Within DFT-PBEsol, a 2D sheet of BSe is found to have an ionization potential of 5.70 eV.
Within DFT-PBEsol, the (11-20) surface of Ge3SeTe2 (P3m1) (4.1 Å film) is found to have an ionization potential of 4.52 eV.
Within DFT-r2SCAN, the CsRbPdSe₂(100) surface (Imm2) (7.6 Å film) is found to have an ionization potential of 2.74 eV.
Within vdW-DF2, the KPdH(100) surface (Cmcm) (13.6 Å film) is found to have an ionization potential of 3.59 eV.
The (110) surface of La2NSeF (C2/m) (11.4 Å film) was studied in DFT-PBEsol, where its ionization potential equals 4.52 eV.
Within r2SCAN+D3(BJ), the BaLaNO(100) surface (Pca2₁) (3.7 Å film) is found to have an ionization potential of 2.10 eV.
the InAl₂Sb₃(010) surface (Cc) (20.0 Å film) was studied in WC, where its ionization potential equals 4.64 eV.
Within DFT-r2SCAN, the Ga₅N₂P₃(100) surface (Imm2) (5.4 Å film) is found to have an ionization potential of 5.38 eV.
A 2D sheet of BiSeBr was studied in DFT-r2SCAN (remark: doubtful), where its ionization potential equals 6.82 eV.
Within rVV10, a 2D sheet of CrGe₂F₆ (P-1) (2 layers) is found to have an ionization potential of 3.64 eV.
The (001) surface of La2CrO6 (C2/c) (12.0 Å film) was studied in DFT-HSE06, where its ionization potential equals 5.94 eV.
Within r2SCAN+D3(BJ), a 2D sheet of Hf₅S₈Se₂ (C2/m) (1 layer) is found to have an ionization potential of 6.42 eV.